Simulation summary

According to r²SCAN, triclinic InAl2GaAs3Sb (space group P1) (54% unlike-species pairs, P1 ordering) has a volumetric mass density of 4.725 g/cc, an average distance from each atom to its closest neighbor of 2.498 Å, an a-axis length of 7.240 Å, a length of lattice vector b of 8.338 Å and a unit-cell edge length c of 8.339 Å.
According to LDA, trigonal GeBi3SbTe7 (space group P3m1) (-0.75% equibiaxial strain in (0001)) has a CBM effective mass of 0.11 m_0.
According to GGA-PBEsol, monoclinic ZrNbO4 (space group P2_1/m) has a formation energy of -2.96 eV per atom.
According to revPBE+D3(BJ), wurtzite BeO (+2.4% biaxial strain in (10-10), no Poisson relaxation) (remark: doubtful) has a softest optical mode frequency at q = 0 (negative if unstable) of 358.3 cm^-1.